Calculated properties

orthorhombic Ca2Rh3Ga5 in Ibam, no. 72
functional: r²SCAN
4d-projected electron count per Rh site in the occupied bands: 8.5
occupied Rh 4d band center relative to the Fermi level: -2.42 eV
4s-projected electron count per Ga site in the occupied bands: 1.2
occupied Ga 4s band center relative to the Fermi level: -6.37 eV
4p-projected electron count per Ga site in the occupied bands: 2.2
occupied Ga 4p band center relative to the Fermi level: -2.92 eV

monoclinic tantalum oxydichloride in C2/m, no. 12
functional: r2SCAN+rVV10
5d-projected electron count per Ta site in the occupied bands: 2.9
band center ε_5d − E_VBM of occupied Ta states: -3.68 eV
2p-projected electron count per O site in the occupied bands: 4.8
band center ε_2p − E_VBM of occupied O states: -4.06 eV
3p-projected electron count per Cl site in the occupied bands: 5.3
band center ε_3p − E_VBM of occupied Cl states: -3.96 eV

LuCoGe in Pnma
functional: r²SCAN
4s-projected electron count per Ge site in the occupied bands: 1.3
occupied Ge 4s band center relative to the Fermi level: -9.29 eV
4p-projected electron count per Ge site in the occupied bands: 3.2
occupied Ge 4p band center relative to the Fermi level: -3.24 eV

huntite-type yttrium gallium borate
functional: r²SCAN
2p-projected electron count per B site in the occupied bands: 1.0
band center ε_2p − E_VBM of occupied B states: -4.56 eV
2p-projected electron count per O site in the occupied bands: 4.9
band center ε_2p − E_VBM of occupied O states: -2.90 eV

ZrNiAl-type ErPdAl
functional: r²SCAN
5d-projected electron count per Er site in the occupied bands: 2.1
occupied Er 5d band center relative to the Fermi level: -2.47 eV
4d-projected electron count per Pd site in the occupied bands: 9.3
occupied Pd 4d band center relative to the Fermi level: -3.81 eV
3p-projected electron count per Al site in the occupied bands: 2.3
occupied Al 3p band center relative to the Fermi level: -2.68 eV

monoclinic IrSbSe in P2_1/c, no. 14
functional: r²SCAN
5d-projected electron count per Ir site in the occupied bands: 8.0
band center ε_5d − E_VBM of occupied Ir states: -3.06 eV
5s-projected electron count per Sb site in the occupied bands: 1.6
band center ε_5s − E_VBM of occupied Sb states: -9.85 eV
5p-projected electron count per Sb site in the occupied bands: 3.1
band center ε_5p − E_VBM of occupied Sb states: -3.89 eV

monoclinic Ba5Ca2 in C2/c, no. 15
functional: r²SCAN
5p-projected electron count per Ba site in the occupied bands: 6.0
occupied Ba 5p band center relative to the Fermi level: -14.63 eV

tetragonal LaIr2Si in I4_1/amd, no. 141
functional: r²SCAN
5d-projected electron count per La site in the occupied bands: 2.1
occupied La 5d band center relative to the Fermi level: -3.00 eV
4f-projected electron count per La site in the occupied bands: 0.2
occupied La 4f band center relative to the Fermi level: -2.08 eV
5d-projected electron count per Ir site in the occupied bands: 8.1
occupied Ir 5d band center relative to the Fermi level: -3.00 eV